Simulation summary

1. kesterite copper magnesium tin sulfide, (101) slab: r2SCAN+rVV10 (remark: may be polar) surface energy γ 0.73 J m-2
2. monoclinic Cr9Cd3TeS15 (Pm), (110) slab: DFT (r2SCAN) surface energy γ 0.71 J m-2
3. rhombohedral Ga4Ru6Mn2Mo3Sc (R-3m), (0001) slab: DFT (r2SCAN) surface energy γ 2.31 J m-2
4. rhombohedral V2NbC2 (R-3m), (01-18) slab: DFT (r2SCAN) surface energy γ 2.28 J m-2
5. SrMg2Se4 (Immm), (011) surface: r2SCAN+rVV10 surface energy γ 0.56 J m-2
6. monoclinic Ni2La5 (C2/c), (201) slab, spin-paired calculation: DFT (r2SCAN) (remark: perhaps lowered by a distortion) surface energy γ 0.83 J m-2
7. PbHg2F6 (Immm), (121) surface: DFT (r2SCAN) surface energy γ 0.31 J m-2
8. elpasolite BiNaCs2Br6, (110) slab: DFT (r2SCAN) surface energy γ 0.16 J m-2
9. monoclinic FeMnB (C2/m), (101) slab: DFT (r2SCAN) surface energy γ 2.37 J m-2
10. Li2S (P-3m1), (0001) surface: DFT (r2SCAN) surface energy γ 0.18 J m-2
11. HgReCl6 (P-31c), (2-1-14) surface: r2SCAN+rVV10 surface energy γ 0.25 J m-2
12. tetragonal AuPd6Fe (P4/mmm), (001) slab: DFT (r2SCAN) surface energy γ 1.49 J m-2
13. monoclinic OsAlCa2O6 (P21/c), (110) slab: DFT (r2SCAN) surface energy γ 1.58 J m-2
14. C14 Laves phase Fe2Nb, (20-23) slab: DFT (r2SCAN) surface energy γ 2.75 J m-2
15. tetragonal aluminium phosphate (P4/m), (211) slab: DFT (r2SCAN) surface energy γ 0.21 J m-2
16. triclinic NbTiMg2O5N (P1), (112) slab: DFT (r2SCAN) surface energy γ 1.07 J m-2
17. monoclinic Rb6As2TeSe3S4 (P21/m), (001) slab: DFT (r2SCAN) surface energy γ 0.20 J m-2
18. cubic IrHgBa2O6 (Fm-3m), (111) slab: r2SCAN+rVV10 (remark: perhaps lowered by a distortion) surface energy γ 0.92 J m-2
19. tetragonal Al2RhFe (P4/mmm), (103) slab: DFT (r2SCAN) surface energy γ 2.19 J m-2
20. orthorhombic GaMnSi (Pnma), (013) slab, spin-paired calculation: DFT (r2SCAN) surface energy γ 1.99 J m-2
21. orthorhombic manganese dioxide (Pbcn), (221) slab: r2SCAN+U surface energy γ 1.47 J m-2
22. Sc8Ni5Ga3 (Pm-3m), (321) surface, no spin: DFT (PBEsol) surface energy γ 1.52 J m-2
23. NbVMn4 (F-43m), (331) surface, no spin: DFT (PBEsol) surface energy γ 3.41 J m-2
24. tetragonal BeNiCo4Fe2 (P4/mmm), (001) slab: DFT (r2SCAN) surface energy γ 2.63 J m-2
25. tetragonal TlLiBr4 (I-4), (110) slab: r2SCAN+rVV10 surface energy γ 0.21 J m-2
26. cubic Au3Os5Ta24 (Im-3), (321) slab: DFT (r2SCAN) surface energy γ 3.07 J m-2
27. triclinic Ru4Co3KO12 (P-1), (001) slab: DFT (r2SCAN) surface energy γ 0.39 J m-2
28. MoC (I41md), (105) surface: DFT (r2SCAN) surface energy γ 3.46 J m-2
29. Hf3PtC2 (P63/mmc), (10-11) surface: DFT (r2SCAN) surface energy γ 2.11 J m-2
30. cubic Fe3CuLiSe4 (P-43m), (221) slab: DFT (r2SCAN) surface energy γ 0.43 J m-2
31. rhombohedral Os3Fe9Mn4Nb4Ge4 (R3), (0001) slab: r2SCAN+rVV10 surface energy γ 2.47 J m-2
32. Zr3NbNi2 (Fd-3m), (331) surface, no spin: DFT (r2SCAN) surface energy γ 2.10 J m-2